Al3O4F (Cc) by DFT-HSE06 => calculated minimum vertical gap between the valence and conduction bands 7.46 eV